DFT results

CrTi5N6 (space group C2/m, monoclinic), (010)-oriented surface, thickness t = 8.9 Å / PBEsol+DMFT (remark: not the ground state) / largest lasting moment of a d shell in the paramagnet 1.588 μB / largest instantaneous moment of a d shell 2.227 μB
SrGe2P2 (space group R-3m, rhombohedral), C dopant on a P site, 1-in-14 replacement / HSE06 / density of states within about 0.4 eV of the Fermi level 0.083 states/eV per atom